MgHgTe2 [P3m1], at 4 GPa | GGA-PBEsol | lowest optical phonon at the zone centre (negative if imaginary) 11.02 cm⁻¹